DFT (r2SCAN) run on extra copper atom in amorphous SiOₓ where x = 1.5, q = -1, average of the lowest-energy sites of the cells (remark: this method missed its lab check; the glass is a bond-switching model) finished: distance from Cu to its nearest atom = 2.21 Å
LAK + Landauer transport run on C54 TiSi2(001) / about 10 Å of melt-quenched TaN / C54 TiSi2(001) junction, the lowest in energy of 3 small samples, listed from the bottom up, close-packed rows parallel, with a the shortest axis and c the longest (remark: the same calculation in r2SCAN missed its lab check on sharp joins of pure metals; a learned potential made the glass) finished: specific resistance = 6.41 fΩ m², mean electron reflection probability = 77.6 %, Landauer conductance per area = 0.1211 ×10¹⁵ S/m²
ωB97X-D3(BJ) run on gaseous CoF(NH2), name: amidofluorocobalt finished: Co-F distance = 1.775 Å, Co-N distance = 1.801 Å, F-Co-N angle = 171 degrees
ωB97M-V with measured sublimation enthalpies and rev-vdW-DF2's formation energy of the solid run on reaction TiI4(g) + 10/3 SiH3CH3(g) → TiSi2(s) + 4/3 SiI3CH3(g) + 4 H2(g) + 2 CH4(g) (remark: this method missed its lab check) finished: reaction enthalpy at 298 K = -2.10 eV
optB86b-vdW on r²SCAN geometries run on CoSi2 (#225), Pt_Co defect (remark: not checked against measurements) finished: solution energy (against bulk Pt and bulk Co) = 0.17 eV
hybrid DFT (HSE06) run on Cu2O (Pn-3m), Si on Cu's site (remark: a further charge may be stable; a charge may not be stable) finished: highest stable charge = 2 e
hybrid DFT (HSE06) run on α-Ge, Vac_Ge defect, at the measured lattice, charge -1, spin 1/2, about Cs symmetry, nucleus: Ge with 3 Ge at 2.51 to 2.53 Å, 3.35 Å from the atom with the most spin (remark: probably depends on the cell's size; sensitive to the k-mesh; rough, as it's sensitive to the k-mesh; the isotropic part lacks core polarization) finished: isotropic ⁷³Ge hyperfine coupling a = -22.1 MHz, axial ⁷³Ge hyperfine coupling b (A∥ = a + 2b) = 0.56 MHz
DD-PBE0 on HSE06 geometries run on monoclinic HfO2 (#14), C_O–C_O, charge -1, spin 1/2, on the O site with 4 Hf at a mean 2.20 Å and the O site with 3 Hf at a mean 2.08 Å, about C1 symmetry, nucleus: C with 1 C at 1.47 Å and 4 Hf at 2.12 to 2.35 Å, part of the defect, 1.47 Å from the atom with the most spin finished: isotropic ¹³C hyperfine coupling a = -2.19 MHz, axial ¹³C hyperfine coupling b (A∥ = a + 2b) = 17.3 MHz, net spin on the atom (in its Voronoi cell) = 0.207 electrons
DFT (r2SCAN) run on amorphous In-Ga-Zn-O (In:Ga:Zn = 10:1:1), In atom (bonded to 5 O; 3.73 Å from the defect) at an O vacancy holding two H (charge +2; as one H on metal and a hydroxyl; the missing O was bonded to 3 In; nearest metals In at 1.8 Å, In at 2.3 Å, In at 2.3 Å, In at 3.2 Å and In at 3.6 Å) (remark: such values missed their lab check, which had only other elements; a learned potential made the glass) finished: quadrupole coupling C_Q of ¹¹⁵In = 330 MHz, field-gradient asymmetry η = 0.33
PBE0-D3(BJ)//ωB97X-D3(BJ) run on the gas-phase dissociative electron attachment e⁻ + HfCl2(OiPr) → HfCl(OiPr)⁻ + Cl (remark: not checked against measurements) finished: thermochemical threshold energy at 0 K = 4.48 eV
r²SCAN+rVV10 run on BH3 adsorbate on the clean (111) surface of copper, adsorbed without dissociation, 1.14/nm² (remark: this method missed its lab check) finished: adsorption energy (against half a free B2H6 molecule) = -0.61 eV
LC-ωPBE-D3(BJ)/SMD//B3LYP-D4 run on the aqueous cleavage of the Ge-O bond of GeH2(SiH3)-OH (a cluster model of SiGe) by H3PO4, 3 further explicit waters, etchant at 1 mol/L, associative path (remark: this method missed its lab check; the change with temperature is unreliable) finished: log10 of the Eyring rate per bond in s⁻¹ (80 °C, 1 mol/L of etchant) = 4.7, log10 of the Eyring rate per bond in s⁻¹ (160 °C, 1 mol/L of etchant) = 4.5
unimolecular rate theory on ωB97M-V//PBE0-D3(BJ) run on gaseous EtCpH, 10 Pa in 100 Pa of N2, EtCpH: 1-ethylcyclopentadiene (remark: this method missed its lab check on main-group rates; faster routes may be missing) finished: log10 of an upper bound on the total one-step unimolecular decomposition rate in s⁻¹ (100 °C) = -22.3, log10 of an upper bound on the total one-step unimolecular decomposition rate in s⁻¹ (200 °C) = -13.6, log10 of an upper bound on the total one-step unimolecular decomposition rate in s⁻¹ (300 °C) = -7.9, log10 of an upper bound on the total one-step unimolecular decomposition rate in s⁻¹ (400 °C) = -3.9, temperature at which an upper bound on the total one-step unimolecular decomposition rate reaches 0.01 s⁻¹ = 460 °C
transition-state theory on optB88-vdW//r²SCAN+rVV10 run on amorphous Si3N4 film surface with NH2 and NH site densities of 4.3 and 4.3 nm⁻², respectively, reaction N-H* + MoO2Cl2 → N-MoO2Cl* + HCl at a full inhibitor layer of benzenethiol (bound by PhSH + NH2* → C6H5S* + NH3; 3.4 per nm²), less one molecule per cell,, 1.16 nm² periodic slab, gas held at 10 Pa (remark: not checked against measurements; its edge-sharing tetrahedra may be unusually reactive; one patch of a glass that a learned potential made; other bonds change too; the slab has a lower form; with estimated vibrations) finished: log10 of the reverse rate constant in s⁻¹ (400 °C) = 6.1, Arrhenius activation energy of desorption of the gaseous product (400 °C) = 0.72 eV, log10 of the rate constant of desorption of the gaseous product in s⁻¹ (400 °C) = 9.7
CCSD(T)//ωB97X-D3(BJ) run on Pd(CO)⁺ + CO + 2e⁻ channel in electron ionization of gas-phase Pd(CO)2 (remark: not checked against measurements) finished: thermochemical threshold energy at 0 K = 10.00 eV
HSE06 on r²SCAN geometries run on amorphous In-Ga-Zn oxide (In:Ga:Zn = 2:3:1), In atom (neighbours O at 2.12, 2.14, 2.23 and 2.36 Å; H at 2.03 Å; nearest metal Ga at 2.90 Å; 1.84 Å from the defect) at an O vacancy holding one H (charge 0; as H on metal; the missing O was bonded to 1 In and 2 Ga; nearest metals In at 1.8 Å, Ga at 1.9 Å, Ga at 2.4 Å, Zn at 2.8 Å and In at 3.0 Å) (remark: not checked against measurements; a learned potential made the glass; this method's Ga and In couplings were 30 to 70% too small in two measured radicals; the isotropic part lacks core polarization; this form is never the stable one in HSE06) finished: isotropic ¹¹⁵In hyperfine coupling = 1145 MHz, principal ¹¹⁵In hyperfine value (smallest in size) = 1096 MHz, principal ¹¹⁵In hyperfine value (middle in size) = 1108 MHz, principal ¹¹⁵In hyperfine value (largest in size) = 1231 MHz